DFT-r2SCAN gives RbK3Mn2F12 (space group P-4m2) a largest atomic spin magnetic moment of 2.820 Bohr magnetons.
rev-vdW-DF2 gives iron dichloride (space group C2/m) (biaxially strained by -1.5% in the (001) plane) (remark: not the ground state) a largest atomic spin magnetic moment of 3.430 Bohr magnetons, a strain energy of 2.762 meV atom⁻¹ and a mean biaxial stress (tension positive) of -1.349 GPa. When unstrained FeCl2 (hexagonal, R-3m) is measured, the ordered moment is 4.4 μB (for Fe, neutron diffraction).